compound & symmetry & system & method & remark & result \\
\hline
Mo(HBr)N adsorbed on the Mo/N-terminated (001) surface of β-Mo2N & - & - & optB88-vdW//rev-vdW-DF2 & the same calculation in rev-vdW-DF2 missed its lab check & reaction energy to form it from solid molybdenum and gaseous HBr, NH3 and H2 0.39 eV \\
amorphous InGaZnO4 cooled from the melt at 3 K/ps & - & Ga atom (with a share of the trapped electrons; neighbours O at 1.82, 1.91 and 1.92 Å; nearest metal Zn at 2.34 Å; 4.51 Å from the defect) at interstitial H (charge -1; as a hydroxyl; nearest metals Ga at 2.4 Å, Zn at 2.5 Å, Ga at 2.5 Å, Zn at 2.7 Å and Zn at 2.8 Å) & DFT (r2SCAN) & such values missed their lab check; a learned potential made the glass; it may ionize in a larger cell; metals trap two of the electrons, and in HSE06 such forms are almost never as stable as charge +1; includes a lasting rearrangement of the glass & ⁷¹Ga NMR quadrupolar coupling parameter C_Q -25.9 MHz; quadrupolar asymmetry 0.41 \\
interstitial F in amorphous In-Zn oxide (In:Zn = 1:5) & - & at a site where it rests at charge -1 as a fluoride ion, with F bonded to Zn at 2.10 Å, In at 2.21 Å, In at 2.28 Å, Fermi level at the conduction band minimum, against ½F2 & DFT (r2SCAN) & a learned potential made the glass; not checked against measurements; one site in one model & formation energy in charge state -1 -3.25 eV \\
elementary step Al(CH3)I* + * → Al(CH3)* + I* on θ-CuAl2(001) with Al termination & - & - & optB88-vdW//rev-vdW-DF2 & this method puts whole depositions too far uphill & reaction energy with each species adsorbed separately 0.32 eV \\
bare α-Al2O3(0001) & - & ligand transfer O* + CF4 → O-CF3* + F*, which hands F to a top Al atom (originally bonded to 3 O), 1.37 nm² cell & rev-vdW-DF2//r2SCAN+rVV10 & not checked against measurements; other bonds change too & energy change from the separated reactants to the product -2.43 eV \\
cubic nickel disilicide & Fm-3m & random distribution of Ge on the Si sublattice, 18% of Si sites, equivalent to 12.1 per 100 total lattice sites, no thermal vibrations, isotropic average & r2SCAN + Kubo-Greenwood on PBEsol geometries & not checked against measurements; the extrapolation to zero broadening is over 20% unsure & electrical resistivity in the T → 0 limit 10.6 μΩ·cm; ρ_res/c (c = defect concentration) 0.88 μΩ cm per % of sites \\
W (110), bare & - & reaction [S]* + Mo(NMe2)4 → NMe2* + [S]Mo(NMe2)3* (Mo(NMe2)4 = tetrakis(dimethylamido)molybdenum) at a full inhibitor layer of butanethiol (bound by BuSH → C4H9* + S* + ½ H2; 2.7 per nm²), less one molecule per cell,, 10 Pa gas pressure, 1.48 nm² cell & transition-state theory on rev-vdW-DF2//r2SCAN+rVV10 & not checked against measurements; from a constrained structure, not a true saddle; its electronic state is in doubt; the top may be a constrained point on the way into the layer; with estimated vibrations & base-10 logarithm of the unimolecular rate constant from the adsorbed state in s⁻¹ at 250 °C -0.8 \\
trivalent silicon defect bonded to three Si atoms near the interface of HfO2/SiO2 on Si(001) & - & 0.6 Å into the Si from interface 4, the lower (001) face of Si against SiO2, total charge 0, reaction: Si• + HF → Si-F + H & HISS + transition-state theory with a kT/h prefactor & one path at one site in one model; the released atom ends up bonded, not free; not checked against measurements & log10 of the ZPE-corrected reverse rate constant in s⁻¹ at 125 °C -5.3; log10 of the ZPE-corrected reverse rate constant in s⁻¹ at 400 °C 2.4 \\
tetragonal zirconium silicate & I4_1/amd & arsenic substitutional on silicon (As_{Si}) & DFT (r2SCAN) & - & shortest As–O separation, defect charge -1 1.83 Å; displacement of As from the lattice site in charge state -1 0.42 Å \\
rutile-structured TiO2 with Al-for-Ti and F-for-O substitutions (1 and 1, respectively, per 8-f.u. supercell) & - & (110) film, biaxial strain ε = 0%, minimum-energy configuration among those sampled, Cm space group & DFT-PBEsol & not checked against measurements & calculated band gap Eg 2.07 eV \\
CH2 adsorbed on Al-terminated RuAl(100) precovered with 7.4 CH3 per nm² & - & 1.07 nm² cell & rev-vdW-DF2 & - & Bader net charge Q_ads -1.22 e; change in work function due to adsorption -0.03 eV; wavenumber of the stiffest harmonic adsorbate mode 3094 cm⁻¹ \\
clean TiN(100) & - & reaction Ru(C6H6)(chd) → Ru(chd)* + C6H6* (Ru(C6H6)(chd) = (benzene)(1,3-cyclohexadiene)ruthenium) at a full inhibitor layer of bis(dimethylamino)dimethylsilane (bound by SiMe2(NMe2)2 → SiC4H12N* + C2H6N*; 1.1 per nm²), in-plane cell area 1.78 nm² & r2SCAN+rVV10 & not checked against measurements; its electronic state is in doubt & ΔEr for forming the adsorbed products from the non-interacting reactants -0.40 eV \\
one Cs atom on substrate-free monolayer 1H-WSe2 with one vacant W site & - & - & rev-vdW-DF2 on r2SCAN+rVV10 geometries & not checked against measurements & permeation barrier through the sheet from the upper side, relative to the adsorption site where the atom lands 4.82 eV; penetration barrier from below, relative to the landing site 4.82 eV \\
CH3NC(CH3)(O)NCH3* on Co(0001) & - & - & RPBE//rev-vdW-DF2 & the same calculation in rev-vdW-DF2 missed its lab check & ΔE_form (ref. CH4(g), NH3(g), H2O(g), H2(g)) 7.00 eV \\
gas-phase reaction AlHMe2 + NH3 → AlMe2(NH2) + H2 & - & - & transition-state theory on r2SCAN-D4//PBE0-D3(BJ) & not checked against measurements; the barrier from the reactants' complex may be much higher & log10(k′/s⁻¹), with k′ the pseudo-first-order rate constant at 100 Pa co-reactant and 200 °C 4.2; log10(k′/s⁻¹), with k′ the pseudo-first-order rate constant at 100 Pa co-reactant and 300 °C 3.9; log10(k′/s⁻¹), with k′ the pseudo-first-order rate constant at 100 Pa co-reactant and 400 °C 3.8 \\
gas-phase reaction H2O + SiF(OSiH3)3 → HF + Si(OH)(OSiH3)3 & - & second reactant: a molecular model of a fluoride; surface modeled: silica & ωB97M-V//ωB97X-D3(BJ) & not checked against measurements & ΔH‡(298 K) relative to separated reactants on the singlet surface 97.8 kJ mol⁻¹ \\